DD-PBE0 run on oxygen vacancy in amorphous indium–gallium–zinc oxide (In:Ga:Zn atomic ratio 2:1:1), 171-atom model no. 2 (remark: a learned potential made the glass; not checked against measurements) finished: transition level below conduction band (+2/0, between each charge's most stable site) = -0.11 eV
rev-vdW-DF2//r²SCAN+rVV10 run on amorphous ZrF4 (a-ZrF4), reaction Zr* + 4 F* + CO(g) → Zr vacancy + ZrF4(CO)(g) at a top Zr atom (originally bonded to 6 F), 1.39 nm² surface cell (remark: not checked against measurements; one site of one small amorphous model) finished: overall reaction energy per atom removed = 2.12 eV